First-principles data

Within r2SCAN, FeMo₂S₄ (C2/c, No. 15) is found to have a hole effective mass m_h* at 11° from the (100) normal of 0.86 m_0, an effective hole mass parallel to b of 2.5 m_0 and a m_h* (11° from c) of 3.1 m_0.
Within r2SCAN, ScZr₂Fe (Pnma, No. 62) is found to have a Zr quadrupolar coupling constant C_Q (absolute value) of 28.4 MHz, a maximum zirconium nuclear quadrupole resonance (NQR) frequency of 8.06 MHz, a V_zz at the Fe nucleus of 4.18 ×10²¹ V/m² and a Fe-site field-gradient asymmetry parameter of 0.96.
Within r2SCAN+rVV10, C₁₆H₁₀BrNO₄ (P1̄, No. 2) is found to have an average Bader volume of C of 10.1 Å3, an average Bader volume of H of 6.0 Å3, an average Bader volume of O of 16.4 Å3, an average Bader volume of N of 7.3 Å3 and an average Bader volume of Br of 35.1 Å3.
PdBi (Cmc2₁, No. 36) was studied in r2SCAN, where its ΔH_f equals -0.3 eV atom⁻¹.
Within r2SCAN+U, Ba₂InMoO₆ (R3̄m, No. 166) is found to have a crystal density of 6.48 g/cm3.
C₁₃H₁₇NO₃SSe₂ (P1̄, No. 2) was studied in r2SCAN+rVV10, where its 2p orbital population per C atom (occupied states) equals 2.9, its centre of gravity of the occupied C 2p states with respect to the top of the valence band equals -5.73 eV, its 1s orbital population per H atom (occupied states) equals 0.7, its centre of gravity of the occupied H 1s states with respect to the top of the valence band equals -6.36 eV, its 2p orbital population per O atom (occupied states) equals 4.8 and its centre of gravity of the occupied O 2p states with respect to the top of the valence band equals -4.80 eV.
Within r2SCAN+rVV10, Tl₆SeI₄ (P4/mnc, No. 128) is found to have a splitting of the top two valence bands of 0.33 eV.
Cs₅SiP₃ (Pnma, No. 62) was studied in r2SCAN+rVV10, where its ΔH_f equals -0.6 eV atom⁻¹.
Within r2SCAN, HfCu₄Au (F4̄3m, No. 216) (remark: metallic, and in good metals electrons carry most of the heat) is found to have an electronic part of the thermal conductivity at 300 K derived from the electrical resistivity via the W–F law of 27 W/(m·K), a K/G of 2.22, a longitudinal sound velocity of 4.66 km/s, a transverse sound velocity of 2.47 km/s, an average sound velocity of 2.76 km/s, a Debye temp. of 344 K and a minimum lattice thermal conductivity of 0.94 W/(m·K).
Within r2SCAN, FeRh₂Cu₂ (R3̄m, No. 166) is found to have a 3d orbital population per Fe atom (occupied states) of 6.5, a band center ε_3d − E_F of occupied Fe states of -3.51 eV, a 4d orbital population per Rh atom (occupied states) of 8.4, a band center ε_4d − E_F of occupied Rh states of -2.70 eV, a 3d orbital population per Cu atom (occupied states) of 9.7 and a band center ε_3d − E_F of occupied Cu states of -2.77 eV.
Within r2SCAN, La₂AgZn₆ (Fm3̄m, No. 225) is found to have a 3d orbital population per Zn atom (occupied states) of 10 and a band center ε_3d − E_F of occupied Zn states of -7.26 eV.
CsCl-type YbRu was studied in r2SCAN, where its minimum Yb–Ru interatomic distance equals 2.88 Å.